PtSSe in R-3m, two-dimensional (2D) nanosheet, 4-layer stack; r²SCAN+rVV10; EA 5.2 eV
MgCd2Hg2Te5 in R3m, (11-20) surface plane, slab thickness = 6.9 Å; r²SCAN+D4; EA 3.8 eV